First-principles data

* BaPd2GaSb in P4/nmm, (100)-oriented surface, thickness t = 6.9 Å: DFT (r2SCAN) surface energy γ 0.81 J m-2
* NaH3ZnO3 in P42bc, (110)-oriented surface, thickness t = 7.6 Å: PBEsol+D3(BJ) (remark: doubtful: it includes the strain energy of another functional's geometry) surface energy γ 0.86 J m-2
* Mg2Pt3Pd8 in P-1, (010) surface, 5.9 Å film: DFT (r2SCAN) surface energy γ 1.72 J m-2
* Mg3Y2Sc in P4/mmm, (110) surface, 10.4 Å film: DFT-LDA (remark: doubtful: it includes the strain energy of another functional's geometry) surface energy γ 1.17 J m-2
* SrRu2O6 in P-31m, (10-11)-oriented surface, thickness t = 13.5 Å: DFT (PBEsol) surface energy γ 0.69 J m-2
* Nb2CoSi2 in C2/m, (001)-oriented surface, thickness t = 15.9 Å: DFT (PBEsol) surface energy γ 2.59 J m-2
* Au2Cu in P-62m, (10-10)-oriented surface, thickness t = 6.5 Å: DFT (PBEsol) surface energy γ 1.25 J m-2
* Ca2Cu2AsSb in P-6m2, (11-20) surface, 6.4 Å film: r²SCAN+rVV10 surface energy γ 1.18 J m-2